Relaxed structures from a DFT study of these cases:
- an O vacancy with added 2 H near the interface of orthorhombic Hf0.5Zr0.5O2(100) on amorphous SiO2
- an O vacancy near the interface of orthorhombic Hf0.5Zr0.5O2(100) on amorphous SiO2

They can include metastable forms and reference structures, such as a clean host or a free molecule. Learned potentials proposed many of the starting structures, and made any amorphous part.

A periodic cell (H2Hf25O173Si37Zr25, charge -1, net moment 1 μB), relaxed in HSE06:
262
Lattice="11.3069 0 0 0.0483 11.343 0 0 0 25.8547" pbc="T T T"
O 9.719 7.984 0.036
O 11.236 10.232 0.063
O 6.763 1.058 0.183
O 2.902 5.989 0.171
O 9.335 1.879 0.272
O 0.375 6.78 0.323
O 4.971 7.642 0.253
O 7.289 8.844 0.256
O 4.927 4.145 0.407
O 2.479 10.921 0.384
Zr 2.423 1.829 0.962
Zr 9.132 4.126 0.952
Hf 1.112 4.975 0.981
Hf 3.581 9.306 1.118
Zr 11.338 8.579 1.233
Zr 4.667 5.839 1.327
Zr 6.853 10.683 1.301
Hf 10.483 0.598 1.439
Hf 5.925 2.788 1.373
Hf 8.252 7.405 1.416
O 8.812 10.752 1.75
O 4.256 1.62 1.776
O 10.918 3.705 1.842
O 6.611 6.216 1.884
O 1.897 8.439 1.918
O 7.707 3.325 2.422
O 2.015 3.409 2.426
O 5.339 10.082 2.422
O 0.952 1.089 2.452
O 8.915 5.615 2.58
O 9.931 7.932 2.576
O 6.485 1.025 2.747
O 3.209 5.593 2.672
O 4.198 7.899 2.693
O 11.049 10.233 2.695
O 0.723 6.136 2.94
O 5.302 4.068 3.001
O 7.511 8.713 2.951
O 3.038 10.721 3.007
O 9.81 1.628 3.095
Zr 4.61 0.509 3.622
Zr 0.253 2.846 3.628
Zr 7.101 5.123 3.65
Zr 2.487 7.318 3.688
Zr 9.282 9.713 3.729
Hf 7.967 1.821 4.024
Hf 3.401 4.068 4.014
Hf 10.34 6.299 4.026
Hf 5.676 8.588 4.009
Hf 1.285 10.88 3.988
O 3.464 1.958 4.415
O 10.34 4.248 4.515
O 5.948 6.534 4.53
O 1.293 8.798 4.509
O 8.136 11.132 4.529
O 0.526 1.275 5.013
O 7.331 3.567 5.044
O 5.092 10.359 5.029
O 9.613 8.114 5.051
O 1.664 3.548 5.224
O 2.763 5.809 5.156
O 8.495 5.858 5.232
O 6.214 1.328 5.331
O 4.016 8.061 5.288
O 10.748 10.38 5.268
O 7.039 8.889 5.644
O 9.206 2.045 5.743
O 4.573 4.143 5.701
O 0.21 6.541 5.716
O 2.494 11.073 5.709
Zr 2.329 1.79 6.275
Zr 9.099 4.102 6.303
Zr 4.731 6.187 6.336
Zr 0.115 8.639 6.27
Zr 6.863 10.935 6.298
Hf 10.38 0.64 6.604
Hf 8.196 7.516 6.571
Hf 3.677 9.645 6.612
Hf 5.887 2.929 6.684
Hf 1.396 5.141 6.679
H 6.328 4.993 6.837
O 1.935 8.564 7.137
O 4.144 1.714 7.151
O 10.922 4.029 7.18
O 8.702 10.86 7.166
H 6.428 6.829 7.25
O 0.838 1.141 7.577
O 9.925 7.972 7.638
O 5.419 10.238 7.631
O 7.72 3.369 7.768
O 3.156 5.617 7.761
O 8.643 5.765 7.8
O 11.059 10.227 7.821
O 1.973 3.385 7.933
O 4.254 8.009 7.921
O 6.538 1.151 7.969
O 0.75 6.286 8.338
O 7.56 8.649 8.319
O 9.8 1.732 8.431
O 3.081 10.84 8.369
O 5.22 3.763 8.517
Zr 6.811 5.207 8.79
Zr 4.741 0.676 8.937
Zr 0.162 2.887 8.938
Zr 2.51 7.431 8.884
Zr 9.246 9.782 8.882
Hf 1.242 10.836 9.141
Hf 10.173 6.425 9.168
Hf 5.72 8.723 9.268
Hf 7.931 1.96 9.355
Hf 3.384 4.053 9.371
O 5.702 6.64 9.702
O 1.235 8.79 9.661
O 10.292 4.374 9.796
O 3.518 1.964 10.013
O 8.326 11.299 9.992
O 0.66 1.232 10.091
O 9.607 8.188 10.216
O 5.197 10.497 10.206
O 2.715 5.863 10.291
O 7.269 3.759 10.407
O 8.426 6.011 10.397
O 10.733 10.406 10.361
O 6.206 1.481 10.623
O 1.595 3.572 10.622
O 3.9 8.234 10.587
O 11.3 6.578 10.991
O 7.021 8.984 10.95
O 9.152 2.251 11.126
O 4.634 4.34 11.062
O 2.273 10.859 11.134
Zr 0.121 8.689 11.426
Zr 2.167 1.563 11.514
Zr 9.012 4.326 11.465
Zr 4.459 6.435 11.456
Hf 9.954 0.438 11.649
Zr 6.728 10.99 11.667
Hf 1.22 5.303 11.848
Hf 8.229 7.581 11.815
Hf 5.9 3.084 12.081
O 6.385 6.405 12.164
O 1.792 8.26 12.307
Hf 3.337 9.508 12.316
O 10.848 4.027 12.498
O 0.242 1.516 12.586
O 8.436 11.168 12.601
O 2.992 5.85 12.842
O 9.885 8.212 12.871
O 10.944 10.364 12.935
O 3.434 1.026 12.992
O 8.777 5.836 12.989
O 6.057 1.304 13.116
O 5.143 10.43 13.065
O 7.441 3.843 13.224
O 4.619 7.763 13.204
O 1.873 3.301 13.265
Si 0.258 2.903 13.388
O 7.294 8.315 13.531
O 4.519 3.447 13.569
Si 6.114 7.27 13.574
Si 4.772 0.542 13.768
O 0.783 5.874 13.775
Si 10.319 9.31 14.004
Si 7.809 5.185 14.134
O 2.703 9.872 14.194
Si 2.257 6.145 14.324
Si 3.15 3.534 14.369
O 6.494 6.055 14.622
O 0.283 8.765 14.825
O 11.028 2.699 14.852
O 9.189 9.62 15.124
O 2.871 4.905 15.172
O 2.497 7.456 15.214
Si 1.855 8.948 15.185
O 4.756 0.695 15.4
O 2.856 2.381 15.477
O 8.689 5.008 15.481
O 0.348 0.317 15.988
Si 11.054 1.793 16.183
Si 4.096 1.849 16.355
O 5.056 3.163 16.537
O 9.505 7.374 16.459
O 9.502 1.605 16.593
Si 9.202 8.964 16.616
Si 9.394 5.788 16.72
O 1.764 9.566 16.705
O 10.79 5.038 17.061
Si 0.531 10.512 17.147
O 0.531 2.66 17.3
O 7.487 3.077 17.339
O 7.779 9.162 17.424
O 10.432 9.707 17.389
Si 6.026 3.588 17.753
O 3.671 1.411 17.866
Si 8.699 2.179 17.862
Si 11.074 3.831 18.116
O 8.611 5.58 18.104
O 6.079 5.163 18.152
O 0.786 0 18.51
O 8.106 0.941 18.695
O 9.731 3.109 18.703
Si 7.072 8.922 18.89
O 5.547 2.758 19.05
Si 7.321 5.817 19.004
O 5.46 9.06 19.188
Si 4.242 1.854 19.335
O 0.649 4.338 19.343
O 7.305 7.388 19.292
O 1.282 6.895 19.694
O 7.783 9.962 19.903
Si 8.45 0.058 19.996
Si 0.314 10.938 19.985
O 4.699 0.541 20.129
O 0.574 9.365 20.052
O 10.066 11.213 20.134
O 3.288 2.661 20.383
O 7.448 5.07 20.422
Si 1.163 5.433 20.379
O 3.093 8.71 20.42
Si 1.555 8.228 20.573
Si 4.696 8.795 20.617
O 2.635 5.089 20.907
O 0.986 0.412 21.157
O 5.073 4.349 21.239
O 7.98 0.879 21.277
Si 3.558 3.896 21.434
O 5.209 7.457 21.372
Si 4.684 0.174 21.711
Si 6.579 4.618 21.704
O 0.203 5.525 21.683
O 5.063 9.95 21.694
O 1.063 7.949 22.092
O 7.231 3.258 22.257
O 3.26 0.431 22.364
Si 7.238 1.664 22.44
O 5.743 1.067 22.538
Si 1.689 0.636 22.58
O 6.511 5.774 22.836
Si 0.473 6.631 22.848
Si 5.48 7.027 22.915
O 3.332 3.656 23.022
O 1.373 2.11 23.165
O 4.111 6.68 23.674
O 10.424 6.774 23.702
O 1.254 10.896 23.69
O 8.082 1.4 23.794
O 6.183 8.223 23.769
O 1.646 6.239 23.862
Si 2.485 2.837 24.144
Si 2.854 6.949 24.698
O 3.3 1.728 24.964
O 2.695 8.473 25.195
Si 7.946 1.898 25.302
Si 10.217 6.448 25.296
Si 5.897 8.674 25.28
Si 1.17 11.073 25.281
O 1.866 3.571 25.5
O 10.704 4.806 25.545
O 7.462 3.4 25.651
O 5.233 10.098 25.666
O 0.608 1.197 25.784
O 8.664 5.903 25.83

A periodic cell (H2Hf25O173Si37Zr25, charge -2), relaxed in HSE06:
262
Lattice="11.3069 0 0 0.0483 11.343 0 0 0 25.8547" pbc="T T T"
O 2.903 5.959 0.139
O 9.719 7.959 0.084
O 11.244 10.208 0.074
O 6.777 0.997 0.212
O 9.344 1.848 0.243
O 4.96 7.598 0.246
O 0.392 6.78 0.309
O 7.295 8.789 0.268
O 4.912 4.091 0.374
O 2.489 10.901 0.387
Zr 9.144 4.099 0.912
Zr 2.418 1.821 0.968
Hf 1.115 4.979 0.997
Hf 3.586 9.284 1.117
Zr 4.652 5.774 1.309
Zr 11.315 8.557 1.257
Zr 6.866 10.6 1.343
Hf 10.486 0.602 1.444
Hf 5.925 2.76 1.376
Hf 8.232 7.33 1.482
O 4.247 1.597 1.777
O 10.955 3.638 1.796
O 6.594 6.172 1.822
O 8.837 10.769 1.758
O 1.898 8.42 1.904
O 7.697 3.303 2.417
O 2.028 3.393 2.435
O 5.287 10.076 2.419
O 0.959 1.08 2.456
O 9.034 5.51 2.48
O 3.159 5.587 2.64
O 9.909 7.939 2.62
O 4.196 7.879 2.704
O 11.055 10.23 2.703
O 6.477 1.002 2.767
O 0.697 6.14 2.931
O 7.47 8.855 2.9
O 5.259 4.078 2.954
O 3.021 10.714 3.022
O 9.81 1.627 3.102
Zr 4.599 0.497 3.617
Zr 0.246 2.852 3.619
Zr 7.14 5.173 3.608
Zr 2.467 7.314 3.673
Zr 9.275 9.739 3.722
Hf 7.954 1.842 4.023
Hf 3.41 4.067 3.996
Hf 10.291 6.309 4.019
Hf 5.67 8.572 4.018
Hf 1.278 10.888 3.993
O 3.466 1.961 4.418
O 10.349 4.242 4.515
O 1.288 8.802 4.508
O 5.904 6.536 4.581
O 8.145 11.151 4.553
O 0.529 1.286 5.018
O 5.095 10.356 5.032
O 7.338 3.576 5.067
O 2.78 5.815 5.145
O 9.602 8.139 5.069
O 1.669 3.558 5.225
O 6.211 1.331 5.336
O 8.53 5.854 5.261
O 3.998 8.072 5.303
O 10.753 10.392 5.274
O 7.037 8.886 5.647
O 9.21 2.048 5.746
O 4.568 4.15 5.705
O 0.213 6.552 5.699
O 2.493 11.081 5.718
Zr 2.332 1.805 6.268
Zr 9.096 4.098 6.298
Zr 4.717 6.199 6.328
Zr 0.113 8.645 6.26
Zr 6.867 10.939 6.293
Hf 10.382 0.649 6.6
Hf 8.207 7.517 6.569
Hf 3.677 9.657 6.612
Hf 5.896 2.937 6.666
Hf 1.386 5.149 6.66
H 6.328 4.996 6.817
O 4.146 1.712 7.148
O 1.932 8.577 7.143
O 10.931 4.033 7.181
O 8.704 10.87 7.175
H 6.429 6.822 7.279
O 0.839 1.152 7.579
O 9.927 7.986 7.646
O 5.418 10.248 7.634
O 3.146 5.634 7.747
O 7.716 3.382 7.777
O 8.658 5.776 7.807
O 11.06 10.237 7.825
O 1.979 3.394 7.933
O 4.255 8.016 7.928
O 6.545 1.158 7.971
O 0.746 6.298 8.334
O 7.56 8.662 8.327
O 9.8 1.747 8.438
O 3.083 10.847 8.379
O 5.21 3.761 8.507
Zr 6.782 5.233 8.736
Zr 4.744 0.69 8.927
Zr 0.161 2.902 8.931
Zr 2.501 7.443 8.876
Zr 9.247 9.796 8.88
Hf 1.241 10.853 9.135
Hf 10.169 6.439 9.168
Hf 5.722 8.737 9.27
Hf 7.927 1.984 9.354
Hf 3.385 4.065 9.36
O 5.703 6.673 9.722
O 1.237 8.806 9.668
O 10.297 4.389 9.803
O 3.521 1.977 10.013
O 8.329 11.316 10.004
O 0.666 1.247 10.09
O 9.609 8.207 10.224
O 5.202 10.513 10.209
O 2.72 5.877 10.285
O 7.265 3.776 10.419
O 8.442 6.033 10.415
O 10.735 10.424 10.364
O 6.205 1.497 10.622
O 1.597 3.587 10.623
O 3.893 8.255 10.602
O 11.313 6.599 10.99
O 7.022 9 10.964
O 9.153 2.267 11.129
O 4.631 4.353 11.061
O 2.276 10.874 11.14
Zr 4.468 6.452 11.449
Zr 0.122 8.707 11.423
Zr 2.169 1.579 11.507
Zr 9.007 4.345 11.462
Hf 9.945 0.454 11.646
Zr 6.731 11.007 11.663
Hf 1.222 5.316 11.84
Hf 8.231 7.594 11.819
Hf 5.905 3.103 12.066
O 6.39 6.407 12.177
O 1.784 8.287 12.328
Hf 3.336 9.522 12.313
O 10.848 4.045 12.499
O 0.242 1.53 12.584
O 8.434 11.186 12.611
O 2.988 5.87 12.838
O 9.89 8.223 12.876
O 10.939 10.384 12.94
O 3.431 1.047 12.996
O 8.781 5.849 13.002
O 6.056 1.322 13.114
O 5.141 10.447 13.065
O 7.441 3.852 13.231
O 4.623 7.771 13.213
O 1.875 3.318 13.264
Si 0.259 2.918 13.381
O 7.296 8.32 13.545
O 4.525 3.467 13.571
Si 6.116 7.276 13.581
Si 4.771 0.56 13.761
O 0.78 5.889 13.774
Si 10.319 9.325 14.003
Si 7.809 5.193 14.136
O 2.71 9.891 14.205
Si 2.255 6.164 14.317
Si 3.153 3.554 14.362
O 6.497 6.064 14.636
O 11.036 2.714 14.85
O 0.281 8.79 14.837
O 9.185 9.625 15.127
O 2.872 4.925 15.168
O 2.49 7.471 15.218
Si 1.856 8.967 15.187
O 4.756 0.709 15.398
O 2.857 2.404 15.477
O 8.687 5.007 15.488
O 0.346 0.325 15.984
Si 11.06 1.805 16.175
Si 4.094 1.862 16.35
O 5.061 3.168 16.545
O 9.507 7.374 16.467
O 9.508 1.621 16.585
Si 9.201 8.964 16.614
Si 9.394 5.786 16.722
O 1.761 9.581 16.713
O 10.793 5.041 17.068
Si 0.522 10.523 17.148
O 0.538 2.667 17.297
O 7.49 3.067 17.359
O 7.775 9.155 17.422
O 10.425 9.714 17.39
Si 6.029 3.58 17.765
O 3.662 1.42 17.86
Si 8.711 2.174 17.867
Si 11.081 3.832 18.118
O 8.614 5.573 18.108
O 6.081 5.154 18.165
O 0.753 0.025 18.509
O 8.141 0.922 18.693
O 9.742 3.105 18.709
Si 7.071 8.911 18.887
Si 7.326 5.807 19.012
O 5.546 2.74 19.055
O 5.459 9.04 19.182
Si 4.233 1.846 19.333
O 0.655 4.335 19.347
O 7.314 7.38 19.294
O 1.3 6.884 19.693
O 7.773 9.954 19.9
Si 8.454 0.041 20.003
O 0.611 9.363 20.005
Si 0.315 10.931 19.986
O 4.674 0.519 20.115
O 10.063 11.166 20.169
O 3.287 2.655 20.386
O 7.454 5.057 20.427
Si 1.166 5.428 20.389
O 3.106 8.691 20.438
Si 1.562 8.222 20.569
Si 4.709 8.778 20.621
O 2.635 5.076 20.92
O 0.985 0.397 21.162
O 5.077 4.333 21.241
O 7.971 0.872 21.271
Si 3.561 3.884 21.446
O 5.234 7.444 21.369
Si 4.675 0.16 21.7
Si 6.584 4.602 21.71
O 0.193 5.536 21.679
O 5.083 9.942 21.685
O 1.031 7.965 22.076
O 7.24 3.244 22.257
O 3.253 0.396 22.359
Si 7.23 1.649 22.443
O 5.726 1.074 22.511
Si 1.686 0.619 22.591
O 6.52 5.757 22.837
Si 0.46 6.644 22.849
Si 5.491 7.011 22.918
O 3.337 3.638 23.028
O 1.377 2.099 23.159
O 4.113 6.658 23.651
O 10.42 6.791 23.709
O 1.25 10.879 23.697
O 8.055 1.358 23.796
O 1.654 6.246 23.83
O 6.189 8.202 23.773
Si 2.485 2.821 24.154
Si 2.861 6.938 24.685
O 3.294 1.702 24.958
O 2.711 8.461 25.173
Si 7.932 1.846 25.314
Si 10.209 6.446 25.306
Si 5.906 8.629 25.297
Si 1.176 11.047 25.294
O 1.867 3.557 25.503
O 10.718 4.809 25.539
O 7.444 3.351 25.646
O 5.244 10.055 25.677
O 0.617 1.176 25.782
O 8.655 5.885 25.791

A periodic cell (H2Hf25O173Si37Zr25, charge -2), relaxed in HSE06:
262
Lattice="11.3069 0 0 0.0483 11.343 0 0 0 25.8547" pbc="T T T"
O 9.711 7.97 0.041
O 2.899 5.982 0.145
O 11.233 10.21 0.056
O 6.751 1.047 0.172
O 4.966 7.628 0.242
O 9.327 1.865 0.267
O 0.38 6.78 0.305
O 7.281 8.837 0.254
O 4.925 4.144 0.396
O 2.471 10.915 0.382
Zr 2.405 1.816 0.972
Zr 9.122 4.121 0.958
Hf 1.116 4.983 1.009
Hf 3.575 9.309 1.135
Zr 11.327 8.564 1.24
Zr 4.651 5.834 1.325
Zr 6.843 10.677 1.307
Hf 10.471 0.582 1.439
Hf 5.911 2.783 1.367
Hf 8.235 7.392 1.421
O 8.8 10.739 1.741
O 4.244 1.615 1.77
O 10.908 3.698 1.84
O 6.594 6.208 1.89
O 1.893 8.428 1.904
O 0.939 1.071 2.445
O 7.686 3.317 2.416
O 1.993 3.386 2.427
O 5.327 10.065 2.424
O 3.156 5.571 2.626
O 8.897 5.603 2.572
O 9.913 7.92 2.575
O 6.474 1.011 2.729
O 4.191 7.871 2.683
O 11.034 10.22 2.69
O 0.693 6.132 2.918
O 5.278 4.065 2.991
O 7.496 8.693 2.954
O 3.031 10.702 2.996
O 9.795 1.616 3.084
Zr 4.61 0.5 3.632
Zr 0.224 2.836 3.637
Zr 7.078 5.116 3.663
Zr 2.478 7.311 3.693
Zr 9.27 9.697 3.736
Hf 7.953 1.806 4.026
Hf 3.378 4.049 3.998
Hf 10.316 6.293 4.026
Hf 5.654 8.57 4.025
Hf 1.276 10.865 3.986
O 3.438 1.938 4.392
O 10.327 4.248 4.513
O 5.892 6.507 4.535
O 1.264 8.781 4.487
O 8.121 11.113 4.519
O 0.511 1.259 5.005
O 7.329 3.553 5.026
O 5.081 10.349 5.029
O 2.758 5.784 5.111
O 9.596 8.108 5.056
O 1.642 3.531 5.209
O 8.476 5.867 5.204
O 6.206 1.312 5.299
O 3.979 8.065 5.27
O 10.738 10.372 5.262
O 7.012 8.859 5.649
O 9.19 2.034 5.734
O 4.535 4.1 5.699
O 0.201 6.542 5.695
O 2.476 11.048 5.699
Zr 2.318 1.773 6.27
Zr 9.033 4.115 6.315
Zr 4.694 6.12 6.347
Zr 0.095 8.639 6.272
Zr 6.848 10.931 6.304
Hf 10.362 0.636 6.605
Hf 8.179 7.499 6.591
Hf 3.667 9.636 6.623
Hf 5.876 2.932 6.69
Hf 1.335 5.117 6.653
O 4.127 1.647 7.112
O 1.917 8.561 7.124
O 8.7 10.838 7.149
O 10.891 4.005 7.171
H 6.462 6.688 7.183
O 0.83 1.12 7.569
O 9.913 7.972 7.639
O 5.407 10.231 7.627
O 3.053 5.609 7.693
O 7.728 3.347 7.782
O 8.653 5.759 7.805
O 11.051 10.22 7.821
O 1.961 3.358 7.922
O 4.233 8.002 7.947
O 6.562 1.114 7.952
H 5.122 5.714 8.07
O 0.715 6.283 8.322
O 7.55 8.652 8.318
O 9.797 1.712 8.429
O 3.075 10.832 8.371
O 5.208 3.541 8.561
Zr 6.73 5.172 8.697
Zr 4.75 0.696 8.92
Zr 0.144 2.883 8.932
Zr 2.477 7.416 8.866
Zr 9.237 9.782 8.884
Hf 1.238 10.842 9.135
Hf 10.156 6.423 9.181
Hf 5.718 8.724 9.291
Hf 7.923 1.972 9.364
Hf 3.387 4.026 9.35
O 1.239 8.796 9.658
O 10.313 4.373 9.804
O 5.825 6.739 9.815
O 3.499 1.945 10.015
O 8.33 11.303 10.001
O 0.658 1.236 10.092
O 9.606 8.198 10.221
O 5.2 10.519 10.207
O 2.756 5.863 10.257
O 7.288 3.759 10.433
O 10.735 10.411 10.36
O 8.501 6.014 10.464
O 6.209 1.49 10.618
O 1.618 3.578 10.616
O 3.896 8.25 10.615
O 4.656 4.351 11.031
O 0.04 6.6 10.973
O 7.037 9.015 10.982
O 9.179 2.253 11.114
O 2.27 10.858 11.142
Zr 4.508 6.449 11.436
Zr 0.125 8.696 11.419
Zr 2.168 1.559 11.514
Zr 9.018 4.332 11.484
Hf 9.955 0.445 11.645
Zr 6.734 11.004 11.665
Hf 1.243 5.308 11.825
Hf 8.222 7.577 11.828
Hf 5.923 3.104 12.059
O 6.405 6.355 12.229
O 1.784 8.287 12.335
Hf 3.343 9.511 12.312
O 10.869 4.039 12.492
O 0.246 1.522 12.593
O 8.438 11.197 12.614
O 3.001 5.868 12.819
O 9.889 8.216 12.87
O 10.943 10.374 12.94
O 3.43 1.038 13.004
O 8.799 5.838 13.034
O 6.055 1.323 13.11
O 5.146 10.442 13.071
O 7.457 3.837 13.247
O 4.638 7.755 13.219
O 1.887 3.31 13.259
Si 0.273 2.915 13.381
O 4.533 3.471 13.554
Si 6.122 7.248 13.612
O 7.299 8.296 13.563
Si 4.776 0.556 13.762
O 0.794 5.882 13.759
Si 10.321 9.315 13.999
Si 7.819 5.18 14.156
O 2.715 9.886 14.207
Si 2.268 6.164 14.299
Si 3.165 3.555 14.352
O 6.51 6.047 14.68
O 0.28 8.782 14.839
O 11.05 2.721 14.851
O 9.188 9.619 15.123
O 2.888 4.928 15.154
O 2.493 7.465 15.211
Si 1.858 8.96 15.181
O 4.766 0.713 15.4
O 2.871 2.412 15.475
O 8.698 4.99 15.511
O 0.35 0.325 15.983
Si 11.068 1.808 16.172
Si 4.107 1.869 16.348
O 5.075 3.175 16.546
O 9.507 7.374 16.474
O 9.515 1.629 16.583
Si 9.203 8.964 16.611
Si 9.402 5.786 16.733
O 1.761 9.575 16.711
O 10.805 5.048 17.08
Si 0.525 10.52 17.141
O 0.547 2.665 17.298
O 7.5 3.079 17.367
O 7.779 9.162 17.423
O 10.425 9.717 17.389
Si 6.038 3.593 17.765
O 3.672 1.432 17.861
Si 8.72 2.182 17.865
Si 11.094 3.831 18.119
O 8.63 5.581 18.127
O 6.091 5.167 18.168
O 0.761 0.02 18.505
O 8.144 0.929 18.687
O 9.754 3.106 18.713
Si 7.074 8.922 18.887
Si 7.334 5.82 19.017
O 5.551 2.761 19.061
O 5.46 9.054 19.183
Si 4.24 1.862 19.333
O 0.672 4.329 19.348
O 7.315 7.393 19.299
O 1.295 6.889 19.692
O 7.774 9.966 19.903
Si 8.459 0.053 19.999
O 0.601 9.367 20.018
Si 0.318 10.938 19.982
O 4.684 0.539 20.12
O 10.068 11.182 20.171
O 3.292 2.668 20.39
O 7.455 5.077 20.438
Si 1.172 5.431 20.385
O 3.1 8.699 20.435
Si 1.558 8.226 20.569
Si 4.704 8.791 20.617
O 2.641 5.092 20.925
O 0.996 0.408 21.153
O 7.978 0.893 21.265
O 5.077 4.348 21.253
O 5.229 7.458 21.368
Si 3.561 3.896 21.45
Si 4.681 0.175 21.703
Si 6.583 4.622 21.718
O 0.197 5.529 21.675
O 5.073 9.953 21.685
O 1.028 7.961 22.076
O 7.237 3.262 22.266
O 3.26 0.421 22.364
Si 7.238 1.667 22.439
O 5.74 1.076 22.52
Si 1.689 0.634 22.583
O 6.516 5.779 22.847
Si 0.459 6.637 22.843
Si 5.483 7.032 22.917
O 3.331 3.651 23.034
O 1.373 2.11 23.16
O 4.107 6.683 23.655
O 10.412 6.766 23.7
O 1.249 10.891 23.686
O 8.076 1.387 23.79
O 1.648 6.253 23.837
O 6.179 8.232 23.767
Si 2.478 2.832 24.157
Si 2.853 6.955 24.688
O 3.288 1.714 24.964
O 2.7 8.478 25.182
Si 7.938 1.887 25.302
Si 10.211 6.439 25.3
Si 5.888 8.67 25.285
Si 1.163 11.06 25.281
O 1.858 3.563 25.51
O 7.457 3.391 25.641
O 10.699 4.805 25.553
O 5.224 10.093 25.67
O 0.594 1.183 25.777
O 8.652 5.893 25.824
